Y3BiO4Se2 (Amm2) by DFT (LDA) (remark: doubtful: it includes the strain energy of another functional's geometry) → energy of formation -2.83 eV/atom
Mg3HfTi2Pd6 (Cmmm) by DFT-PBEsol → energy of formation -0.64 eV/atom
ordered Ba0.5Sr0.5F (R-3m) by DFT-HSE06 (remark: doubtful: it includes the strain energy of another functional's geometry) → energy of formation -2.98 eV/atom
MgNi2Ga (P4/mmm) by MS-PBEl (remark: doubtful: it includes the strain energy of another functional's geometry) → energy of formation -0.32 eV/atom
Pd2AgSn (Fm-3m) by DFT-HSE06 → energy of formation -0.53 eV/atom
Y2ScC (C2/c) by DFT-PBEsol (remark: doubtful: it relaxed to a cell whose proportions differ from the given one's by over 8%) → energy of formation -0.21 eV/atom
SrY2Ni4Ga2 (C2/m) by PET-OMat-S (machine-learned potential) → energy of formation -0.47 eV/atom
SrCaCd2P3 (Cm) by DFT-HSE06 → energy of formation -0.78 eV/atom
LaYAgZn (F-43m) by DFT-HSE06 (remark: doubtful: it includes the strain energy of another functional's geometry) → energy of formation -0.32 eV/atom
FeCo2Ni (P4mm) by DFT-r2SCAN (remark: doubtful: it includes the strain energy of another functional's geometry) → energy of formation -0.03 eV/atom
Rh2Ir5Pt (C222) by DFT-HSE06 → energy of formation 0.00 eV/atom
CaCu3Si2Ge2O12 (C2/m) by DFT-PBEsol → energy of formation -1.79 eV/atom
HfVSe3Te (Pm) by r²SCAN+D3(BJ) → energy of formation -1.04 eV/atom
BeZnGe2As4 (I-4) by GAM → energy of formation 0.02 eV/atom
Fe2Pt4Ni3 (C2/m) by DFT-HSE06 (remark: doubtful: it includes the strain energy of another functional's geometry) → energy of formation -0.42 eV/atom
ZrNbGa (P4/nmm) by DFT-HSE06 (remark: doubtful: it includes the strain energy of another functional's geometry) → energy of formation -0.51 eV/atom
barium zincate (BaZnO2) (Pna2_1) by PBEsol+D3(BJ) (remark: doubtful: it includes the strain energy of another functional's geometry) → energy of formation -2.18 eV/atom
FeRh4Si2 (R-3m) by SOGGA (remark: doubtful: it includes the strain energy of another functional's geometry) → energy of formation -0.64 eV/atom
ordered Cd0.75Zn0.25S0.5Se0.5 (Amm2) by DFT-r2SCAN (remark: doubtful: it includes the strain energy of another functional's geometry) → energy of formation -0.66 eV/atom
HfZrIr3W (R3m) by DFT-r2SCAN → energy of formation -0.69 eV/atom
In3Ga2AsNSb3 (P1) by DFT-PBEsol → energy of formation -0.06 eV/atom
NbW3S8 (Pm), sheet, 1L by rVV10 → energy of formation -0.87 eV/atom
ordered PbSn3Se3.5S0.5 (Cm) by rev-vdW-DF2 → energy of formation -0.50 eV/atom
ordered MgS0.6Te0.4 (Immm) by MS2 (remark: doubtful: it includes the strain energy of another functional's geometry) → energy of formation -1.23 eV/atom
PtTa2S2Se4 (C2/m), sheet, 1L by r²SCAN+D3(BJ) → energy of formation -0.78 eV/atom
CaOF (C2/m) by vdW-DF-cx (remark: doubtful: it includes the strain energy of another functional's geometry) → energy of formation -3.34 eV/atom
L12 UIr3 by DFT-HSE06 (remark: doubtful: it includes the strain energy of another functional's geometry) → energy of formation -0.79 eV/atom
Zr5RuCo4 (P4/mmm) by DFT-r2SCAN → energy of formation -0.41 eV/atom
ordered Hf5.5Zr0.5FeNi (Amm2) by DFT-PBEsol → energy of formation -0.18 eV/atom
Cd3Zn3Te3SSe2 (Cm) by DFT-r2SCAN → energy of formation -0.65 eV/atom
Sc6Ru5Sn (Immm) by DFT-r2SCAN → energy of formation -0.65 eV/atom
Sc3CoAu2 (P4/mmm) by DFT-PBEsol → energy of formation -0.66 eV/atom